Calculated properties

Formula & Symmetry & Functional & Valence band maximum below the vacuum level [eV] \\
\hline
(210)-oriented tetragonal BaTiO3 surface & P4mm & DFT-r2SCAN & 5.6 \\